monoclinic ZrO$_2$($\bar{1}$11) hydroxylated to 4.5 bridged OH groups/nm², surface Zr atom (bonded to 6 O, and to O of the adsorbate; 1.6 Å below the adsorbate-free surface's top heavy atom) beside reacted BuPO3H2 (split into C4H10O3P (on Zr) and H (on O)), adsorbed at a surface density of 0.75 × 10¹⁴ per cm²
functional: r2SCAN ΔSCF on r2SCAN+rVV10 geometries
remark: its lab check passed, but had no case like this; its calibration, in a metal, may not carry over; other products may be lower; less sure for a transition metal in a compound
Zr 3d5/2 core-electron binding energy (CEBE) from the adsorbate-free substrate's vacuum level on a scale anchored to one measured line: 185.87 eV

Si(100)-(2×1) with the dangling bond of every dimer atom saturated by one Cl, Zr atom (in C8H24N4Zr; bonded to 4 N, and to Cl of the surface) of reacted Zr(NMe2)4 (split into C6H18ClN3Zr (with Cl from the slab, with no bond to the surface) and C2H6N (on Si)), adsorbed at a surface density of 0.85 × 10¹⁴ per cm²
functional: PBEsol ΔSCF on r2SCAN+rVV10 geometries
remark: its lab check passed, but had no case like this; its calibration, in a metal, may not carry over; other products may be lower; less sure for a transition metal in a compound
Zr 3d5/2 core-electron binding energy (CEBE) from the adsorbate-free substrate's vacuum level on a scale anchored to one measured line: 185.42 eV

amorphous SiO$_2$ with 4.1 OH groups/nm², Zr atom (in C8H26N4Zr; bonded to 4 N, and to 2 O of the surface) of reacted Zr(NMe2)4 (turned into C8H26N4Zr (with H2 from the slab, on O)), adsorbed at a surface density of 0.69 × 10¹⁴ per cm²
functional: r2SCAN ΔSCF on r2SCAN+rVV10 geometries
remark: its lab check passed, but had no case like this; one small patch, and a learned potential made the glass; the surface is metastable, as it has a lower form; its calibration, in a metal, may not carry over; other products may be lower; less sure for a transition metal in a compound
Zr 3d5/2 core-electron binding energy (CEBE) from the adsorbate-free substrate's vacuum level on a scale anchored to one measured line: 186.56 eV

Ir(111), with a quarter layer of O in fcc hollows (2×2), Zr atom (bonded to 3 N and 5 C, and to O of the surface) of intact adsorbed ZrCp(NMe2)3, coverage 0.98 per nm²
functional: RPBE ΔSCF on r2SCAN+rVV10 geometries
remark: its lab check passed, but had no case like this; its calibration, in a metal, may not carry over; less sure for a transition metal in a compound
Zr 3d5/2 core-level binding energy relative to E$_F$ (calibrated against one experimental peak): 180.29 eV